NaHgSbS4 (space group I-4), on the lattice of NaHgPS4
functional: r2SCAN
remark: without LO-TO splitting
highest phonon wavenumber at q = 0 (without LO–TO splitting): 385 cm^-1